First-principles data

C1 Rh6 Y2 (space group No. 225) was studied in r²SCAN, where its average QTAIM atomic volume of Y equals 12.6 Å3, its average QTAIM atomic volume of Rh equals 17.0 Å3 and its average QTAIM atomic volume of C equals 7.4 Å3.